crystal; symmetry; theory; small-sphere absorption in water over the 400–700 nm range [μm²/μm³]; small-sphere absorption in water over the 700–1350 nm range [μm²/μm³]
rhombohedral Y2Ni3Ge; R-3m; DFT-r2SCAN; 19; 4.8
LaMgAg2Au4; R-3m; DFT-r2SCAN; 22; 4.0
rhombohedral CaMo6Te8; R-3; r2SCAN+rVV10; 6.6; 2.7
TaPdSe5; Cmcm; r2SCAN+rVV10; 20; 5.0
hexagonal LaCuZn4; P-6m2; DFT-r2SCAN; 16; 5.6
ScZr2Ir3; P4/mmm; DFT-r2SCAN; 17; 4.8
A7 phosphorus; R-3m; r2SCAN+rVV10; 7.4; 2.4
trigonal AuSb2 (gold diantimonide); P-3m1; r2SCAN+rVV10; 5.2; 1.5
monoclinic RhCu4Zn; C2/m; DFT-r2SCAN; 15; 4.6
tetragonal SmCoIn5; P4/mmm; DFT-r2SCAN; 11; 4.7
monoclinic Sc3Ti2TaN6; C2/m; DFT-r2SCAN; 40; 4.6
tetragonal HfAuAl2; P4/mmm; DFT-r2SCAN; 14; 6.9
orthorhombic CaAg2GaAl; Imm2; DFT-r2SCAN; 25; 5.5
tetragonal Ti2WPd; P4/mmm; DFT-r2SCAN; 13; 3.9
CoNi2AuN; P4/mmm; DFT-r2SCAN; 16; 6.5
ZrNb2C3; Immm; DFT-r2SCAN; 15; 9.7